PBEsol run on AgAlTe2 in I-42d, Hg substituting for Ag, 1 in 8 (remark: doubtful) finished: M_tot per cell = 0.499 μB, maximum site-projected spin moment = 0.103 μB
r²SCAN run on Br4Cs5H in Fmmm, orthorhombic, S(Br) (site 2 of 2), 1 in 12 (remark: doubtful: the run may have ended in a false, metastable or unconverged electronic or spin state) finished: M_tot per cell = 1 μB, maximum site-projected spin moment = 0.627 μB
r²SCAN run on AlIn2N3 in P3m1, trigonal, Va(Al)^{0} (site 1 of 2), 36-atom cell finished: M_tot per cell = 3.002 μB, maximum site-projected spin moment = 0.542 μB
mTASK run on pseudobrookite-type MgO5Ti2, Ir(Ti), 1 in 12 finished: M_tot per cell = 1 μB, maximum site-projected spin moment = 0.707 μB
PBEsol run on Ba4Zr3O10 in I4/mmm, Cs substituting for Ba (9-fold site), 1 in 8 finished: M_tot per cell = 1 μB, maximum site-projected spin moment = 0.242 μB
PBEsol run on Ge3N4 in I41/amd, Zn substituting for Ge (4-fold site), 1 in 12 (remark: doubtful) finished: M_tot per cell = 0.484 μB, maximum site-projected spin moment = 0.051 μB
r²SCAN run on K2Mg2O7Si2 in P-31m, trigonal, Va(Si)^{0}, 39-atom cell finished: M_tot per cell = 4 μB, maximum site-projected spin moment = 0.899 μB
r2SCAN+rVV10 run on CoK5O2Se in P4/mmm, tetragonal, Va(Co)^{0}, 36-atom cell finished: M_tot per cell = 7 μB, maximum site-projected spin moment = 1.944 μB
r²SCAN run on F5Li3OV in P1, triclinic, Fe(V), 1 in 4 finished: M_tot per cell = 7 μB, maximum site-projected spin moment = 3.050 μB
PBEsol run on Ba2In2O5 in P4/mmm, tetragonal, Hg(In), 1 in 8 (remark: doubtful: the moment doesn't fit the electron count, so bands are partly filled on this k-mesh) finished: M_tot per cell = 0.826 μB, maximum site-projected spin moment = 0.164 μB
MVS run on O2Si in P6322, hexagonal, Cr(Si), 1 in 12 finished: M_tot per cell = 1.994 μB, maximum site-projected spin moment = 1.832 μB
PBEsol+D3 run on CaI2 in R-3m, rhombohedral, Va(I)^{0}, 36-atom cell (remark: doubtful: the run may have ended in a false, metastable or unconverged electronic or spin state) finished: M_tot per cell = 0.000 μB, maximum site-projected spin moment = 0.000 μB